DFT results

[harmonic transition-state theory on r²SCAN+rVV10//rev-vdW-DF2] splitting of Al(C2H5)3* into Al(C2H5)2* and C2H5* on the aluminum-terminated (001) face of theta-CuAl2 after preadsorption of 21.9 copper atoms per square nanometer, 1.46 nm² cell (remark: the same calculation in rev-vdW-DF2 missed its lab check on clean surfaces' barriers; the layer has a lower arrangement that the search missed; the surface itself rearranges; counts from the reactant's rearranged layer; the layer is metastable; may be too fast, as any rise to the separated fragments isn't counted): common logarithm of the reaction probability per molecule striking the surface from the gas at 300 °C = 0.0
[transition-state theory on optB88-vdW//r²SCAN+rVV10] clean W(110), tetrakis(dimethylamido)hafnium adsorbed on a full inhibitor layer of benzotriazole (bound by benzotriazole → C6H5N3*; 2.0 per nm²), less one molecule per cell,, 1.48 nm² cell (remark: not checked against measurements; with estimated vibrations): Arrhenius activation energy for molecular desorption (250 °C) = 1.91 eV, log10 of the molecular desorption rate constant in s⁻¹ at 150 °C = 1.0, log10 of the molecular desorption rate constant in s⁻¹ at 250 °C = 5.3, log10 of the molecular desorption rate constant in s⁻¹ at 350 °C = 8.2